formula; space group; system; functional; result
HfTi₂CN₂; No. 164; -; PBEsol; mean density of states in a window of roughly ±0.4 eV centred on E_F 0.327 states/eV per atom
L12 Pt₃Mn; No. 221; Zn-on-Pt substitution (Zn_Pt), on 1 of 24 sublattice sites; HSE06; "mean density of states in a window of roughly ±0.4 eV centred on E_F 0.474 states/eV per atom; spin polarisation near the Fermi level 3.50 %; highest spin magnetic moment among all atomic sites 4.351 Bohr magnetons"
Cu₄LaCa₂Si₄; No. 12; Ag-on-Cu substitution (Ag_Cu) (3-fold site), on 1 of 12 sublattice sites; r²SCAN; mean density of states in a window of roughly ±0.4 eV centred on E_F 0.414 states/eV per atom
In5GaS8; I-4; neutral Ga interstitial, 28-atom cell; PBEsol; mean density of states in a window of roughly ±0.4 eV centred on E_F 0.171 states/eV per atom